First-principles data

[r²SCAN+rVV10] amorphous HfO2 with 6.7 OH per 100 Å² of surface, reaction Si3H8 → SiH2(SiH3)* + SiH3*, simulation cell cross-section 1.19 nm² (remark: one patch of a glass that a learned potential made; other bonds change too): final-state (FS) bond length of the new Si–O bond = 1.64 Å, final-state (FS) bond length of the new Si–Hf bond = 2.92 Å